DFT results

- MgHgSn2P4 (#82): the Bethe-Salpeter equation for an X-ray absorption spectrum (on r²SCAN's bands) BSE absorption cross-section at the first P K-edge peak 0.25 Mb